{"formula": "ScZnAlO4", "sg": "R3m", "case": "(11-20) surface, 6.4 Å film", "xc": "rigid-ion Morse (force field)", "specific surface energy [J/m^2]": 1.7}
{"formula": "monoclinic ZrSnS2Se2", "sg": "Pm", "case": "two-dimensional (2D) nanosheet, 1-layer", "xc": "r2SCAN", "remark": "doubtful: it includes the strain energy of another functional's geometry", "E_form [eV/atom]": -1.0}
{"formula": "Zr2CN", "sg": "P4/nmm", "case": "neutral N vacancy, 32-atom cell", "xc": "LDA", "DOS near EF (about ±0.4 eV) [states/eV per atom]": 0.232}
{"formula": "orthorhombic NiIn4", "sg": "Ccce", "case": "(110) face, 11.1-Å-thick slab", "xc": "PBE", "specific surface energy [J/m^2]": 0.6}
{"formula": "cubic lithium tetrafluoroaluminate (LiAlF4)", "sg": "P-43m", "case": "(110) face, 8.8-Å-thick slab", "xc": "vdW-DF-cx", "CBM depth below vacuum [eV]": 2.9}
{"formula": "tetragonal ordered Cs0.5Rb0.5", "sg": "P4/mmm", "case": "(100) face, 7.0-Å-thick slab", "xc": "PBE", "specific surface energy [J/m^2]": 0.1}
{"formula": "monoclinic WMoS2Te2", "sg": "Cm", "case": "two-dimensional (2D) nanosheet, layer count 2", "xc": "r2SCAN+D3(BJ)", "hole effective mass (harmonic mean over directions) [m_0]": 2.740}
{"formula": "orthorhombic Al4TaNb3O16", "sg": "Immm", "case": "neutral vacant Al site (site 1 of 2), 24-atom host supercell", "xc": "LDA", "remark": "doubtful: the moment doesn't fit the electron count, so bands are partly filled on this k-mesh", "total spin magnetic moment of the cell [μB]": 2.539, "highest spin magnetic moment among all atomic sites [μB]": 0.394}
{"formula": "spinel cadmium aluminum selenide", "case": "neutral vacant Cd site, 28-atom host supercell", "xc": "PBE", "remark": "doubtful: the moment doesn't fit the electron count, so bands are partly filled on this k-mesh", "total spin magnetic moment of the cell [μB]": 1.298, "highest spin magnetic moment among all atomic sites [μB]": 0.097}
{"formula": "HfTa2C3", "sg": "Immm", "xc": "PET-OMat-S (machine-learned potential)", "atomic volume [Å³/atom]": 12}
{"formula": "InGaS2", "case": "neutral Ga vacancy in a sheet, 36-atom cell", "xc": "r2SCAN", "remark": "doubtful", "WF [eV]": 6.4}
{"formula": "BaBrI", "case": "neutral I vacancy in a sheet, 36-atom cell, from the pure elements", "xc": "PBEsol", "E_form [eV]": 3.6}
{"formula": "hexagonal HfVN2", "sg": "P-6m2", "case": "(11-20) face, 3.6-Å-thick slab", "xc": "LDA", "calculated bandgap [eV]": 0.0}
{"formula": "FeSi-type PtAl", "xc": "MEAM (force field)", "atomic volume [Å³/atom]": 15}
{"formula": "Bi2PV3C6", "case": "sheet", "xc": "r2SCAN", "remark": "doubtful", "ionization potential [eV]": 6.1}
{"formula": "monoclinic Fe3Ni2", "sg": "C2/m", "case": "(001) face, 16.5-Å-thick slab", "xc": "WC", "WF [eV]": 4.4}
{"formula": "defect chalcopyrite zinc thiogallate", "sg": "I-4", "case": "N at the S position, 1 of 20 replaced", "xc": "PBEsol", "energy of substitution [eV]": 2.6}
{"formula": "rhombohedral LaYSb2", "sg": "R-3m", "case": "(11-20) face, 9.0-Å-thick slab", "xc": "PBE", "average nearest-neighbor distance [Å]": 3.075, "slab thickness between the outermost nuclei [Å]": 6.998, "separation of the closest pair of atoms [Å]": 2.981}
{"formula": "NaCl-type yttrium bismuthide", "case": "(110) face, 11.0-Å-thick slab", "xc": "PBEsol", "specific surface energy [J/m^2]": 1.1}
{"formula": "monoclinic InGaAl2O6", "sg": "Cm", "xc": "revPBE", "hole effective mass (harmonic mean over directions) [m_0]": 2.916}
{"formula": "cubic Nb6CdIn", "sg": "Pm-3", "xc": "vdW-DF-C09", "E_form [eV/atom]": 0.1}
{"formula": "Ga5As4Sb", "sg": "Cm", "case": "Si substituting for As (site 3 of 4), 1 in 12", "xc": "PBEsol", "remark": "doubtful", "energy of substitution [eV]": 1.1}
{"formula": "trigonal LiCaP", "sg": "P31m", "xc": "TPSS", "calculated maximum bandgap in the neighbourhood of the Fermi energy [eV]": 1.507, "calculated occupied-unoccupied gap [eV]": 1.507}
{"formula": "monoclinic FePdAs2Se2", "sg": "P21", "xc": "PBE", "remark": "doubtful: the gap is so narrow that the bands may be inverted", "electron band mass [m_0]": 0.31}